SevenNet-l3i5 (machine-learned potential) run on rhombohedral NiFe3Si4 in R3, rhombohedral finished: C44 = 61.16 GPa, ν_VRH = 0.359, longitudinal sound speed in the polycrystalline material = 6.968 km s⁻¹, S-wave velocity of the polycrystalline material = 3.270 km s⁻¹, elastic Debye temperature θD = 491.4 K
PET-OMat-S (machine-learned potential) run on trigonal Sc2S2Te in P-3m1, trigonal finished: C44 = 35.84 GPa, ν_VRH = 0.354, longitudinal sound speed in the polycrystalline material = 4.832 km s⁻¹, S-wave velocity of the polycrystalline material = 2.295 km s⁻¹, elastic Debye temperature θD = 270.0 K